Calculated properties

## CrRh3 in Pm-3m, +2% biaxial strain in the (001) plane
DFT-PBEsol results
DOS within ~0.2 eV of E_F: 0.955 states/eV per atom
avg. Fermi velocity v_F: 4.801 10⁵ m/s
spin polarisation in the vicinity of the Fermi level: 37.77 %
largest atomic spin magnetic moment: 1.769 μ_B
E_MCA (positive: easy axis, negative: easy plane): -0.011 meV/atom
K_u: -0.130 MJ/m³

## RhSn2 in Fddd, No. 70
N12 results
remark: doubtful: it includes the strain energy of another functional's geometry
ΔE_f: -0.53 eV per atom

## CS2 in R-3c, No. 167, under 1 GPa pressure
r2SCAN+D3(BJ) results
electron effective mass: 1.80 mₑ

## BaLi4P2 in Cmmm, No. 65
DFT (LDA) results
ΔE_f: -0.70 eV per atom